Simulation summary

With r²SCAN, from the optical spectrum, we obtain for orthorhombic IrB (space group Cmcm) a plasma frequency of the conduction electrons of 3.68 eV.

With PBEsol, from the optical spectrum, we obtain for tetragonal BaSb2Te (space group P4/mmm) (wavelength: 633, thickness: 10) a plasma frequency of the conduction electrons of 6.64 eV.

With PBEsol, from the optical spectrum, we obtain for trigonal Y3Pd2Pt4In3 (space group P-3m1) (wavelength: 633, thickness: 10) a plasma frequency of the conduction electrons of 5.00 eV.

With r²SCAN, from the optical spectrum, we obtain for orthorhombic Ac2GeTe7 (space group Cmm2) (wavelength: 633, thickness: 10) a plasma frequency of the conduction electrons of 4.80 eV.

Calculations on hexagonal BaMg3Al2 (space group P6/mmm) (wavelength: 250, thickness: 10) with PBEsol, from the optical spectrum yield a plasma frequency of the conduction electrons of 4.50 eV.

With r²SCAN, from the optical spectrum, we obtain for trigonal Na4Mg3Te (space group P321) a plasma frequency of the conduction electrons of 3.27 eV.

Calculations on orthorhombic Y3Os8B6 (space group Fmmm) with r²SCAN+rVV10, from the optical spectrum yield a plasma frequency of the conduction electrons of 3.05 eV.

With r²SCAN, from the optical spectrum, we obtain for tetragonal MgPd2Sn (space group P4/mmm) a plasma frequency of the conduction electrons of 7.21 eV.